DFT results

USbTe (space group P4/nmm), Hf$_{\mathrm{U}}$, 1 in 8
functional: GGA-PBEsol
length of lattice vector a: 4.230 Å
c: 8.804 Å
⟨d$_{NN}$⟩ (dopant site, 9-fold coordination): 3.071 Å
lattice volume change on a per-atom basis: -1.076 %

ordered In$_{0.25}$Ga$_{0.75}$As$_{0.625}$Sb$_{0.375}$ (space group P3m1), S$_{\mathrm{As}}$ (site 3 of 5), 1 in 15
functional: r²SCAN
length of lattice vector a: 4.208 Å
c: 27.72 Å
⟨d$_{NN}$⟩ (dopant site, 4-fold coordination): 2.533 Å
lattice volume change on a per-atom basis: 0.369 %

SrSnO$_{3}$ (space group Cmcm)
functional: r²SCAN
length of lattice vector a: 3.187 Å
lattice parameter b: 10.78 Å
c: 7.706 Å

Ag2In, (001) film, about 12 Å thick ({0001} on the underlying hexagonal axes)
functional: GGA-PBEsol
length of lattice vector a: 5.177 Å
lattice parameter b: 8.851 Å
mean nearest-neighbour (NN) spacing: 2.908 Å
out-of-plane distance between the outermost atoms: 10.00 Å

Cr$_{4}$BiSe$_{8}$ (space group R-3m), Al$_{\mathrm{Cr}}$ (site 1 of 2), 1 in 8
functional: GGA-PBEsol
length of lattice vector a: 7.185 Å
c: 20.41 Å
⟨d$_{NN}$⟩ (dopant site, 6-fold coordination): 2.518 Å
lattice volume change on a per-atom basis: 0.753 %

Cs2HgSnTe4 (space group I-42m), gold atom occupying a mercury lattice site (Au_Hg), 1 out of 4
functional: r²SCAN
length of lattice vector a: 9.202 Å
c: 7.649 Å
⟨d$_{NN}$⟩ (dopant site, 4-fold coordination): 2.799 Å
lattice volume change on a per-atom basis: -0.476 %

CaY$_{2}$Au$_{2}$CuIn$_{3}$ (space group Amm2)
functional: r²SCAN
length of lattice vector a: 3.750 Å
lattice parameter b: 13.56 Å
c: 7.854 Å
theoretical density: 8.478 g/cm³
mean nearest-neighbour (NN) spacing: 2.876 Å
minimum atomic pair distance r$_{min}$: 2.705 Å

InGa$_{2}$AsSb$_{2}$ (space group Pm)
functional: r²SCAN
length of lattice vector a: 7.509 Å
lattice parameter b: 4.330 Å
c: 10.61 Å

ZrPt2Se6 (space group P-3m1)
functional: r²SCAN+D3(BJ)
length of lattice vector a: 3.738 Å
c: 16.73 Å

ordered In$_{0.4}$Al$_{0.6}$As$_{0.8}$Sb$_{0.2}$ (space group I-4m2), S$_{\mathrm{As}}$ (site 2 of 2), 1 in 12
functional: r²SCAN
length of lattice vector a: 4.200 Å
c: 29.80 Å
⟨d$_{NN}$⟩ (dopant site, 4-fold coordination): 2.571 Å
lattice volume change on a per-atom basis: 0.068 %

ordered In$_{0.375}$Ga$_{0.625}$Sb (space group P3m1), Cd$_{\mathrm{Ga}}$ (site 1 of 5), 1 in 15
functional: r²SCAN
length of lattice vector a: 4.430 Å
c: 29.48 Å
⟨d$_{NN}$⟩ (dopant site, 4-fold coordination): 2.796 Å
lattice volume change on a per-atom basis: 0.216 %

ordered Mg$_{0.5}$Zn$_{0.5}$HfPt$_{2}$ (space group R-3m)
functional: r²SCAN
length of lattice vector a: 4.552 Å
c: 22.26 Å
theoretical density: 15.30 g/cm³
mean nearest-neighbour (NN) spacing: 2.770 Å
minimum atomic pair distance r$_{min}$: 2.763 Å

Sc$_{2}$CoSi$_{2}$ (space group C2/m)
functional: r²SCAN
length of lattice vector a: 9.845 Å
lattice parameter b: 3.939 Å
c: 9.411 Å
theoretical density: 4.262 g/cm³
mean nearest-neighbour (NN) spacing: 2.461 Å
∠(a, c) of the conventional cell: 118.9 degrees

Ta$_{4}$RhGa (space group I422)
functional: r²SCAN
length of lattice vector a: 6.333 Å
c: 5.057 Å
theoretical density: 14.68 g/cm³
mean nearest-neighbour (NN) spacing: 2.648 Å
avg. distance from Ga to its 10 NNs: 2.671 Å

Ga5AlP4As2 (space group Pm), Si substituting for P (site 1 of 4), 1 in 8
functional: r²SCAN
length of lattice vector a: 6.787 Å
lattice parameter b: 3.909 Å
c: 9.612 Å
⟨d$_{NN}$⟩ (dopant site, 4-fold coordination): 2.388 Å
lattice volume change on a per-atom basis: 0.752 %

ordered Ga$_{0.25}$Al$_{0.75}$N (space group I-42m), As$_{\mathrm{N}}$, 1 in 20
functional: r²SCAN
length of lattice vector a: 4.459 Å
c: 8.929 Å
⟨d$_{NN}$⟩ (dopant site, 4-fold coordination): 2.253 Å
lattice volume change on a per-atom basis: 4.131 %

Ga$_{4}$Al$_{3}$P$_{4}$As$_{3}$ (space group R3m)
functional: r²SCAN
length of lattice vector a: 3.925 Å
c: 67.34 Å

ordered ScSe$_{0.2}$S$_{0.8}$ (space group R-3m)
functional: r²SCAN
length of lattice vector a: 3.713 Å
c: 45.72 Å

MgZnO2 (space group P4/nmm), Cu substituting for Zn, 1 in 8
functional: r²SCAN
length of lattice vector a: 3.003 Å
c: 8.445 Å
⟨d$_{NN}$⟩ (dopant site, 6-fold coordination): 2.124 Å
lattice volume change on a per-atom basis: -0.020 %

Zr$_{2}$TiMoC$_{4}$ (space group R3m), Ge$_{\mathrm{C}}$ (next to 3 Mo and 3 Zr), 1 in 16
functional: r²SCAN
length of lattice vector a: 3.262 Å
c: 31.41 Å
lattice volume change on a per-atom basis: 4.202 %

Ti3GaO (space group Cmcm), Nb substituting for Ti (site 2 of 2), 1 in 18
functional: r²SCAN
length of lattice vector a: 3.102 Å
lattice parameter b: 10.58 Å
c: 8.217 Å
⟨d$_{NN}$⟩ (dopant site, 2-fold coordination): 2.226 Å
lattice volume change on a per-atom basis: 0.406 %

CoWP$_{2}$ (space group P6$_{3}$/mmc), Al$_{\mathrm{Co}}$, 1 in 8
functional: r²SCAN
length of lattice vector a: 3.316 Å
c: 11.20 Å
⟨d$_{NN}$⟩ (dopant site, 6-fold coordination): 2.386 Å
lattice volume change on a per-atom basis: 2.008 %

Ga11SiP4As6Sb2 (space group Cm)
functional: r²SCAN
length of lattice vector a: 13.90 Å
lattice parameter b: 8.076 Å
c: 11.93 Å

Sr$_{2}$AgGa$_{3}$Al$_{4}$ (space group P-4m2), Li$_{\mathrm{Ag}}$, 1 in 4
functional: r²SCAN
length of lattice vector a: 4.367 Å
c: 11.14 Å
⟨d$_{NN}$⟩ (dopant site, 4-fold coordination): 2.678 Å
lattice volume change on a per-atom basis: 0.204 %